Computed values

We ran N12 on a neutral bromine vacancy (VBr) in CsBeBr3 [No. 160] (35-atom cell) and found that its total spin moment m_s of the cell is 1 Bohr magnetons and its maximum site-projected spin moment is 0.166 Bohr magnetons.